When La₂Pt₄AuP₃ (P4̄m2) is calculated with r2SCAN meta-GGA, the density is 11.9 g/cm³.

When Fe₅Al₂ (R3̄m) is calculated with r2SCAN meta-GGA, the density is 6.49 g/cm³.

When Ca₂Ni₄SnSb₃ (P4̄m2) is calculated with r2SCAN meta-GGA, the density is 6.78 g/cm³.

When La₂RhPt₄Sn₃ (P4̄m2) is calculated with r2SCAN meta-GGA, the density is 11.7 g/cm³.

When CaPdAu3 (Cmcm) is calculated with r2SCAN meta-GGA (remark: elastically unstable), the density is 12.2 g/cm³.

We ran r2SCAN meta-GGA on Bi₄V₂O₁₁ (Cm) and found that its density is 7.20 g/cm³.

We ran r²SCAN+rVV10 on SrBiSe₂F (P4/nmm) and found that its density is 6.32 g/cm³.

When Rh₂CoSn (I4/mmm) is calculated with r2SCAN meta-GGA, the density is 10.8 g/cm³.

We ran r2SCAN meta-GGA on Au₄Ge (P4/nbm) (remark: elastically unstable) and found that its density is 15.3 g/cm³.

When La₅Mg₄In₄ (I4/m) is calculated with r2SCAN meta-GGA (remark: elastically unstable), the density is 5.35 g/cm³.

We ran r2SCAN meta-GGA on Ag2NbO2(PO4) (C2/m) and found that its density is 5.43 g/cm³.

We ran r²SCAN+rVV10 on Mg₃GeTe₄ (I4̄2m) and found that its density is 3.96 g/cm³.